First-principles data

[PBE0-D3(BJ)//ωB97X-D3(BJ)] an intermediate of the gas-phase protolysis Pt(MeCp)(CH3)2Cl + HCl → Pt(MeCp)(CH3)Cl2 + CH4, singlet, whose only reacting bonds are the old Pt-C and the new H-C (remark: not checked against measurements): ΔH_298 with respect to the isolated reactants = 118.1 kJ/mol
[PBE0-D3(BJ)//ωB97X-D3(BJ)] reaction intermediate of CoCl2 + AlH(CH3)2 → CoHCl + Al(CH3)2Cl (ligand exchange, gas phase), quartet, with both the old and the new bonds (remark: not checked against measurements): ΔH_298 with respect to the isolated reactants = -159.3 kJ/mol
[PW6B95-D3(BJ)//ωB97X-D3(BJ)] reactant complex of the gas-phase abstraction Cu(Me-amd) + OH → Cu(CH3NC(CH3)NCH2) + H2O, doublet; Me-amd: N,N'-dimethylacetamidinate (remark: not checked against measurements): ΔH_298 with respect to the isolated reactants = -284.2 kJ/mol
[r2SCAN-D4//ωB97X-D3(BJ)] product complex of the gas-phase abstraction Rh(EtCp)(CO)2 + O → Rh(cyclo[C(CH2CH2)CHCHCHCH])(CO)2 + OH, triplet spin state (remark: not checked against measurements): ΔH_298 with respect to the isolated reactants = -111.9 kJ/mol
[PW6B95-D3(BJ)//ωB97X-D3(BJ)] reactant complex of the gas-phase abstraction Ti(N(CH3)2)2Cl2 + CH3 → Ti(N(CH3)2)2Cl + CH3Cl, calculated as a doublet (remark: not checked against measurements): ΔH_298 with respect to the isolated reactants = -7.5 kJ/mol
[r2SCAN-D4//ωB97X-D3(BJ)] gas-phase reactant complex of MoO2I2 + CH3CH(CH3)OH -> MoO2(CH3CH(CH3)O)I + HI (protolysis), singlet state (remark: not checked against measurements): ΔH_298 with respect to the isolated reactants = -42.8 kJ/mol
[ωB97M-V//ωB97X-D3(BJ)] product-side complex on the gas-phase ligand-exchange pathway from InCl3 + SiF4 to InCl2F + SiClF3, singlet state (remark: not checked against measurements): ΔH_298 with respect to the isolated reactants = 74.8 kJ/mol
[PW6B95-D3(BJ)//ωB97X-D3(BJ)] gas-phase RhH(PF3)4 + CH3 abstraction product complex before separation into Rh(PF3)4 and CH4, calculated as a doublet (remark: not checked against measurements): ΔH_298 with respect to the isolated reactants = -139.8 kJ/mol
[PW6B95-D3(BJ)//ωB97X-D3(BJ)] the reactant complex of the gas-phase protolysis Al(C2H5)3 + CH3CH2OH → Al(CH3CH2O)(C2H5)2 + C2H6, singlet (remark: not checked against measurements): ΔH_298 with respect to the isolated reactants = -85.4 kJ/mol
[ωB97M-V//ωB97X-D3(BJ)] prereaction complex for the insertion WOCl4(g) + GeH2(g) → WO(GeH2Cl)Cl3(g), singlet state (remark: not checked against measurements): ΔH_298 with respect to the isolated reactants = -99.7 kJ/mol
[PBE0-D3(BJ)//ωB97X-D3(BJ)] reactant complex of the gas-phase abstraction Pt(CH3)2(cod) + NH2 → Pt(cyclo[CH2CH2CHCHCH2CHCHCH])(CH3)2 + NH3, doublet; cod: 1,5-cyclooctadiene (remark: not checked against measurements): ΔH_298 with respect to the isolated reactants = -34.0 kJ/mol
[PBE0-D3(BJ)//ωB97X-D3(BJ)] the reactant complex of the gas-phase ligand exchange Ti(C2H5)2F2 + Zn(C2H5)2 → Ti(C2H5)3F + Zn(C2H5)F, singlet (remark: not checked against measurements): ΔH_298 with respect to the isolated reactants = -18.4 kJ/mol
[PW6B95-D3(BJ)//ωB97X-D3(BJ)] the reactant complex of the gas-phase protolysis Hf(OH)2I2 + H2O → Hf(OH)3I + HI, singlet (remark: not checked against measurements): ΔH_298 with respect to the isolated reactants = -61.9 kJ/mol
[PBE0-D3(BJ)//ωB97X-D3(BJ)] product complex of the gas-phase protolysis Cu(hfac)(cod) + HCl → Cu(cod)Cl + Hhfac, singlet; Hhfac: hexafluoroacetylacetone (enol), cod: 1,5-cyclooctadiene, hfac: hexafluoroacetylacetonate (remark: not checked against measurements): ΔH_298 with respect to the isolated reactants = -30.4 kJ/mol
[PBE0-D3(BJ)//ωB97X-D3(BJ)] the reactant complex of the gas-phase ligand exchange B(CH3)3 + Si(CH3)3(N(CH3)2) → B(CH3)2(N(CH3)2) + Si(CH3)4, singlet (remark: not checked against measurements): ΔH_298 with respect to the isolated reactants = -37.9 kJ/mol
[r2SCAN-D4//ωB97X-D3(BJ)] prereaction complex for the insertion PtCl2(CO)2(g) + SiHCl(g) → Pt(SiHCl2)Cl(CO)2(g), singlet state (remark: not checked against measurements): ΔH_298 with respect to the isolated reactants = -62.7 kJ/mol
[ωB97M-V//ωB97X-D3(BJ) (ωB97X-V for some structures)] reactant complex of the gas-phase ligand exchange MoO2(acac)2 + BCl3 → MoO2(acac)Cl + BCl2OC(CH3)(CHC(CH3)(O)), singlet; acac: acetylacetonate (remark: not checked against measurements): ΔH_298 with respect to the isolated reactants = -81.0 kJ/mol
[PW6B95-D3(BJ)//ωB97X-D3(BJ)] initial complex formed between RuCl2(CO)3 and N2H4 in the gas phase before protolytic cleavage to Ru(NH2NH)Cl(CO)3 and HCl, singlet state (remark: not checked against measurements): ΔH_298 with respect to the isolated reactants = -166.6 kJ/mol
[PW6B95-D3(BJ)//ωB97X-D3(BJ)] reactant complex of the gas-phase insertion SiH(N(CH3)2)3 + SiCl2 → CH3N(CH3)Si(N(CH3)2)(SiHCl2)N(CH3)CH3, singlet state (remark: not checked against measurements): ΔH_298 with respect to the isolated reactants = -88.8 kJ/mol
[r2SCAN-D4//ωB97X-D3(BJ) (ωB97X-V for some structures)] the reactant complex of the gas-phase ligand exchange Ni(tmeda)Cl2 + SiH2I2 → Ni(tmeda)ClI + SiH2ClI, triplet; tmeda: tetramethylethylenediamine (remark: not checked against measurements): ΔH_298 with respect to the isolated reactants = -26.9 kJ/mol
[r2SCAN-D4//ωB97X-D3(BJ)] product-side complex on the gas-phase ligand-exchange pathway from WH3Cl3 + AlH3 to WH4Cl2 + AlH2Cl, singlet state (remark: not checked against measurements): ΔH_298 with respect to the isolated reactants = -227.3 kJ/mol
[PBE0-D3(BJ)//ωB97X-D3(BJ)] the reactant complex of the gas-phase abstraction SnCl2 + CH3 → SnCl + CH3Cl, doublet (remark: not checked against measurements): ΔH_298 with respect to the isolated reactants = -96.7 kJ/mol
[PBE0-D3(BJ)//ωB97X-D3(BJ)] the product complex of the gas-phase protolysis Ir(CH2CHCHCH2)Cp + N2H4 → Ir(CH2CHCHCH2)(NH2NH) + CpH, singlet (remark: not checked against measurements): ΔH_298 with respect to the isolated reactants = 67.5 kJ/mol
[PW6B95-D3(BJ)//ωB97X-D3(BJ)] the reactant complex of the gas-phase reaction MoO2(acac)2 + C6H5OH → MoO2(OC6H5)(acac) + Hacac, singlet; second reactant: a molecular model of a phenolic hydroxyl; surface modeled: an oxidised carbon mask, or a resist; Hacac: acetylacetone (enol), acac: acetylacetonate (remark: not checked against measurements): ΔH_298 with respect to the isolated reactants = -51.3 kJ/mol
[PBE0-D3(BJ)//ωB97X-D3(BJ)] intermediate of the gas-phase ligand exchange Ta(N(CH3)2)5 + BH3 → TaH(N(CH3)2)4 + BH2N(CH3)2, total spin 0, having both the existing and the new bonds (remark: not checked against measurements): ΔH_298 with respect to the isolated reactants = -183.8 kJ/mol
[PBE0-D3(BJ)//ωB97X-D3(BJ)] an intermediate of the gas-phase silylation Mo(CH2CHCH2)Cp(CO)2 + Si2Cl6 → Mo(SiCl3)Cp(CO)2 + SiCl3CH2CHCH2, singlet, whose only reacting bonds are the old Mo-C and the new Mo-Si, off the path (remark: not checked against measurements): ΔH_298 with respect to the isolated reactants = 76.1 kJ/mol
[PW6B95-D3(BJ)//ωB97X-D3(BJ)] reactant complex of the gas-phase abstraction Pt(MeCp)(CH3)3 + CF3 → Pt(cyclo[C(CH2)CHCHCHCH])(CH3)3 + CHF3, calculated as a doublet (remark: not checked against measurements): ΔH_298 with respect to the isolated reactants = -4.7 kJ/mol
[PW6B95-D3(BJ)//ωB97X-D3(BJ)] reactant adduct in the vapor-phase ligand-exchange step WH(O)Cl3 + BH3 → WH2(O)Cl2 + BH2Cl, singlet state (remark: not checked against measurements): ΔH_298 with respect to the isolated reactants = -89.9 kJ/mol
[PW6B95-D3(BJ)//ωB97X-D3(BJ)] product complex of the gas-phase reaction HfCp2Cl2 + Si(OSiH3)3 → HfCp2Cl + SiCl(OSiH3)3, doublet; second reactant: a molecular model of an E′ centre, which is a threefold Si with an unpaired electron; surface modeled: silica (remark: not checked against measurements; strong spin-orbit coupling is left out): ΔH_298 with respect to the isolated reactants = -83.4 kJ/mol
[r2SCAN-D4//ωB97X-D3(BJ)] reactant complex of the gas-phase protolysis MoHCp2(OH) + H2O → MoCp2(OH)2 + H2, singlet state (remark: not checked against measurements): ΔH_298 with respect to the isolated reactants = -43.7 kJ/mol
[r2SCAN-D4//ωB97X-D3(BJ)] the reactant complex of the gas-phase oxidative addition IrH(PF3)3 + N2H4 → IrH(NH2)2(PF3)3, singlet (remark: not checked against measurements; strong spin-orbit coupling is left out): ΔH_298 with respect to the isolated reactants = -88.9 kJ/mol
[PBE0-D3(BJ)//ωB97X-D3(BJ)] reactant complex of the gas-phase protolysis Ir(acac)(cod) + CH3CH(CH3)OH → Ir(CH3CH(CH3)O)(cod) + Hacac, singlet; Hacac: acetylacetone (enol), acac: acetylacetonate, cod: 1,5-cyclooctadiene (remark: not checked against measurements): ΔH_298 with respect to the isolated reactants = -31.8 kJ/mol